First-principles data

We ran AFQMC on cohesion (against r2SCAN+rVV10) on boron carbide (B<sub>4</sub>C) (space group No. 8) and found that its correction by AFQMC to the cohesive energy is -0.28 eV per atom. When zinc-blende beryllium oxide is calculated with AFQMC on cohesion (against r2SCAN), the correction by AFQMC to the cohesive energy is -0.14 eV per atom. We ran AFQMC on cohesion (against r2SCAN) on Li2ZnS2 (space group P3m1) and found that its correction by AFQMC to the cohesive energy is 0.07 eV per atom. When RbAgH<sub>2</sub> (space group No. 122) is calculated with AFQMC on cohesion (against r2SCAN), the correction by AFQMC to the cohesive energy is -0.03 eV per atom. When CsAsTeO<sub>6</sub> (space group No. 149) is calculated with AFQMC on cohesion (against r2SCAN), the correction by AFQMC to the cohesive energy is 0.00 eV per atom. When LiSi<sub>2</sub>N<sub>3</sub> (space group No. 36) is calculated with AFQMC on cohesion (against r2SCAN), the correction by AFQMC to the cohesive energy is 0.08 eV per atom. When Al<sub>2</sub>SiO<sub>2</sub>N<sub>2</sub> (space group No. 11) is calculated with AFQMC on cohesion (against r2SCAN), the correction by AFQMC to the cohesive energy is 0.02 eV per atom. When BeCN<sub>2</sub> (space group No. 14) is calculated with AFQMC on cohesion (against r2SCAN), the correction by AFQMC to the cohesive energy is -0.08 eV per atom. We ran AFQMC on cohesion (against r2SCAN+rVV10) on antifluorite rubidium oxide and found that its correction by AFQMC to the cohesive energy is -0.09 eV per atom. When CsK<sub>2</sub>P (space group No. 225) is calculated with AFQMC on cohesion (against r2SCAN), the correction by AFQMC to the cohesive energy is 0.02 eV per atom. We ran AFQMC on cohesion (against r2SCAN) on CsCuH<sub>4</sub> (space group No. 123) and found that its correction by AFQMC to the cohesive energy is -0.09 eV per atom. When B<sub>3</sub>PO<sub>3</sub> (space group No. 38) is calculated with AFQMC on cohesion (against r2SCAN), the correction by AFQMC to the cohesive energy is -0.09 eV per atom. When aluminum antimonate (AlSbO<sub>4</sub>) (space group No. 65) is calculated with AFQMC on cohesion (against r2SCAN), the correction by AFQMC to the cohesive energy is 0.01 eV per atom. When cubic perovskite CsCaF3 (space group Pm-3m) is calculated with AFQMC on cohesion (against r2SCAN), the correction by AFQMC to the cohesive energy is -0.04 eV per atom. When KBeSb (space group P-6m2) is calculated with AFQMC on cohesion (against r2SCAN), the correction by AFQMC to the cohesive energy is -0.01 eV per atom. We ran AFQMC on cohesion (against r2SCAN) on antifluorite dimagnesium carbide and found that its correction by AFQMC to the cohesive energy is -0.11 eV per atom. We ran AFQMC on cohesion (against r2SCAN) on CaC2-type barium carbide and found that its correction by AFQMC to the cohesive energy is -0.06 eV per atom. We ran AFQMC on cohesion (against r2SCAN) on CaBePF (space group No. 129) and found that its correction by AFQMC to the cohesive energy is -0.15 eV per atom. When β-silicon nitride is calculated with AFQMC on cohesion (against r2SCAN), the correction by AFQMC to the cohesive energy is 0.07 eV per atom. We ran AFQMC on cohesion (against r2SCAN) on α-hexacelsian (barium aluminosilicate) and found that its correction by AFQMC to the cohesive energy is -0.02 eV per atom. We ran AFQMC on cohesion (against r2SCAN) on LiCaAs (space group Pnma) and found that its correction by AFQMC to the cohesive energy is -0.10 eV per atom. When gamma-magnesium hydride (space group No. 60) is calculated with AFQMC on cohesion (against r2SCAN), the correction by AFQMC to the cohesive energy is -0.01 eV per atom.